Formula & Symmetry & Functional & Remark & E_mix (ref. TiO2 and GeO2, both P3221) [meV atom⁻¹] \\
\hline
Ti2GeO6 & C2, No. 5 & DFT (LDA) & doubtful: it includes the strain energy of another functional's geometry & -1.044 \\